DFT results

At the r2SCAN on r2SCAN+rVV10 geometries level, reacted HCl (split into Cl (on Ti) and H (on Ti)) on bare TiN(100) surface (coverage 0.86 × 10¹⁴ cm⁻²) (remark: other products may be lower) shows a work function after adsorption of 4.05 eV.

At the r2SCAN on r2SCAN+rVV10 geometries level, the adsorbed product of the step N2H4 → NHNH2* + H* (N2H4 dissociates at a bond to H) on Ru(0001) slab with an ordered (2×2) overlayer of O adatoms in threefold hcp positions (¼ monolayer) (coverage 0.99 × 10¹⁴ cm⁻²) (remark: the product may have lower forms) shows a work function after adsorption of 4.19 eV.

At the r2SCAN on r2SCAN+rVV10 geometries level, adsorbed atomic F on clean Mo(110) (coverage 0.89 × 10¹⁴ cm⁻²) shows a work function after adsorption of 4.63 eV.